1. Ag3IrBr7 in #8, Mössbauer hyperfine parameters of 193Ir: r2SCAN+rVV10 isomer shift (IS) at the Ir site relative to Ir metal -1.66 mm/s
2. Mg3RhIr2In3 in P-62m, 193Ir Mössbauer spectrum: r2SCAN isomer shift (IS) at the Ir site relative to Ir metal -0.20 mm/s
3. YTi2CoIr in #107, Mössbauer hyperfine parameters of 193Ir: r2SCAN isomer shift (IS) at the Ir site relative to Ir metal 2.90 mm/s
4. MgRuIrSb in #216, Mössbauer hyperfine parameters of 193Ir: r2SCAN isomer shift (IS) at the Ir site relative to Ir metal -1.06 mm/s, quadrupole splitting ΔEQ of Ir 0.00 mm/s